crystal & symmetry & case & theory & result \\
\hline
yttrium palladium silicide YPd$_7$Si$_2$ & I4/mmm & neutral O interstitial defect, 30-atom cell, from the pure elements & r2SCAN+D3(BJ)-ATM & ΔE$_f$ 0.07 eV \\
Ta2WGe6 & C222 & (001) surface, 20.1 Å film & PBEsol & vacuum work function 4.31 eV \\